According to HSE06 on r2SCAN geometries, an O atom (bonded to 2 In and 1 Zn; 3.00 Å from the defect) at an O vacancy holding two H (charge 0; as two H on metals; the missing O was bonded to 2 In and 1 Zn; nearest metals In at 2.0 Å, Zn at 2.1 Å, In at 2.1 Å, Zn at 3.6 Å and Zn at 3.6 Å) in a-InGaZnO4 (low density, 5.53 g/cc) (remark: such values missed their lab check; a learned potential made the glass) has a ¹⁷O C_Q of 4.37 MHz.